Compound	Case	Functional	Remark	Molecular adsorption energy (negative if bound) [eV]
amorphous HfO2 with 6.7 OH per nm²	bis(ethylbenzene)molybdenum adsorbed, 1.19 nm² cell	ωB97M-V//r2SCAN+rVV10	not checked against measurements; crowded by its periodic images; one patch of a glass that a learned potential made	-1.54